Calculated properties

| compound | symmetry | system | method | calculated HOMO-LUMO energy gap ΔEHL [eV] |
|---|---|---|---|---|
| In6P2AsSb3 | Pm, no. 6 | Te substituting for Sb (site 3 of 3), 1 in every 6 substituted | r2SCAN meta-GGA | 0.000 |
| chalcopyrite AgInSe2 | I-42d | Sc substituting for Ag, 1 in 10 | vdW-DF2 | 0.000 |